DFT-HSE06 run on YFeCo3B [No. 191], Al on the B site, substituted fraction x = 1/6 (remark: doubtful: it includes the strain energy of another functional's geometry) finished: substitution energy E_sub = 0.80 eV
PET-OMat-S+D3(BJ) (machine-learned potential) run on TeI4 [P-1], Cl substituting for I (1-fold site), 1 in 24 finished: substitution energy E_sub = -0.50 eV
DFT-r2SCAN run on MoP [No. 156], F on the P site, substituted fraction x = 1/18 finished: substitution energy E_sub = 0.95 eV
DFT-PBEsol run on double perovskite Ba2InSbO6, Ga on the In site, substituted fraction x = 1/4 finished: substitution energy E_sub = -0.24 eV